Computed values

Formula; Symmetry; System; Theory; Result
MnPt₇; Cmmm, orthorhombic; +0.75% biaxial strain in the (001) plane; PBEsol+DMFT; "maximum dynamically screened moment of a d shell in the paramagnetic state 3.933 μB; maximum equal-time d-shell moment 4.043 μB"
Co₅Ge₃Ni; P6₃/mcm, hexagonal; -; PBEsol+DMFT; "maximum dynamically screened moment of a d shell in the paramagnetic state 0.371 μB; maximum equal-time d-shell moment 1.456 μB; m*/m_band 1.605"
C₁₂H₂₀CoN₂O₁₂; C2/m, monoclinic; at 0.5 GPa; PBEsol+DMFT; "maximum dynamically screened moment of a d shell in the paramagnetic state 2.874 μB; maximum equal-time d-shell moment 2.895 μB"
Co₂GePSr; Fmm2, orthorhombic; Fmm2 order; PBEsol+DMFT; "maximum dynamically screened moment of a d shell in the paramagnetic state 0.248 μB; maximum equal-time d-shell moment 1.390 μB; m*/m_band 1.411"
Mn3Co4Sn; P4/mmm; -; PBEsol+DMFT; "maximum dynamically screened moment of a d shell in the paramagnetic state 3.473 μB; maximum equal-time d-shell moment 3.642 μB"
Fe₅GaIn₂; P4/mmm, tetragonal; -; PBEsol+DMFT; "maximum dynamically screened moment of a d shell in the paramagnetic state 2.609 μB; maximum equal-time d-shell moment 2.793 μB"
Fe₃Ni₅; R3̄m, rhombohedral; -; PBEsol+DMFT; "maximum dynamically screened moment of a d shell in the paramagnetic state 1.909 μB; maximum equal-time d-shell moment 2.422 μB"
GeMo; Pnma, orthorhombic; -; PBEsol+DMFT; "maximum dynamically screened moment of a d shell in the paramagnetic state 0.090 μB; maximum equal-time d-shell moment 1.779 μB; m*/m_band 1.135"